{"compound": "triclinic Sr6Ni2ReO12", "space_group": "P1", "method": "r2SCAN+U", "formation energy from the elements [eV atom⁻¹]": -2.46}
{"compound": "MnBO3", "space_group": "R-3", "method": "r2SCAN+U", "mass per unit volume [g/cm³]": 4.12, "energy relative to competing phases [meV/atom]": 14}